DFT results

crystal, symmetry, functional, remark, formation energy [eV per atom]
monoclinic YScC, P2/m, SCAN, doubtful: it includes the strain energy of another functional's geometry, -0.51
ZrV3P2, I4mm, DFT-r2SCAN, -, -0.95
orthorhombic TiCoNiAl, Pmmm, DFT-PBEsol, -, -0.54
cubic CaAlNi₄, F4̄3m, RPA@r2SCAN, -, -0.20